Calculated properties

Calculations on the band of the O-H stretch of weakly hydrogen-bonded OH bonded to Si (4 modes per cell) at the reacting site before the step O-MoOCl3* + NH3 → O-MoOCl2(NH2)* + HCl (earlier: MoOCl4 binds at O-H and loses Cl as HCl) on α-cristobalite SiO2(101) with 4.9 single silanols per nm² (1.6 nm² cell) with GGA-PBEsol (remark: such values missed their lab check in r2SCAN+rVV10) yield an intensity-weighted band centre (harmonic) of 3593 1/cm.